{"compound": "tetragonal Mn2Sb", "space_group": "P4/nmm", "method": "rev-vdW-DF2", "formation energy from the elements [eV per atom]": 0.06, "experimental value": "formation enthalpy -7.8 kcal/mol (298 K)"}